Calculated properties

fluorinated wurtzite ZnO(10-10), with 11.9 F per nm², surface Zn atom (bonded to 3 O and F, and to O of the adsorbate; 2.5 Å below the adsorbate-free surface's top heavy atom) beside reacted HCOOH (split into CHO2 (on Zn) and H (on O)), coverage 0.75 per nm² by HSE06 ΔSCF on r²SCAN+rVV10 geometries (remark: its lab check passed, but had no case like this; the surface is metastable, as it has a lower form; other products may be lower) => core-level Zn 2p3/2 binding-energy shift (relative to the substrate's own line) 0.50 eV
clean amorphous InGaZnO4, surface Zn atom (bonded to 3 O, and to O of the adsorbate; 1.6 Å below the adsorbate-free surface's top heavy atom) beside intact adsorbed acetic acid, coverage 0.86 per nm² by r²SCAN ΔSCF on r²SCAN+rVV10 geometries (remark: its lab check passed, but had no case like this; one small patch, and a learned potential made the glass; at best metastable, as a reacted form is lower) => core-level Zn 2p3/2 binding-energy shift (relative to the substrate's own line) 0.25 eV, initial-state part of the Zn 2p3/2 shift (relative to the substrate's own line) 0.09 eV, final-state (screening) part of the Zn 2p3/2 shift (relative to the substrate's own line) 0.16 eV
H-terminated Si(100)-(2×1) (one H per dimer atom), Zn atom (in CH3Zn; bonded to C, and to Si of the surface) of reacted ZnMe2 (split into CH3Zn (on Si) and CH3 (on Si)), coverage 0.85 per nm² by HSE06 ΔSCF on r²SCAN+rVV10 geometries (remark: not checked against measurements; other products may be lower) => core-level Zn 2p3/2 binding-energy shift (relative to Zn bonded to 2 C in gaseous ZnMe2) -1.35 eV
bare W(110), Zn atom (in C2H5Zn; bonded to C, and to 3 W of the surface) of reacted ZnEt2 (split into C2H5Zn (on W) and C2H5 (on W)), coverage 0.88 per nm² by RPBE ΔSCF on r²SCAN+rVV10 geometries (remark: not checked against measurements; other products may be lower) => core-level Zn 2p3/2 binding-energy shift (relative to Zn bonded to 2 C in gaseous ZnEt2, after adding the adsorbate-free surface's work function) -2.60 eV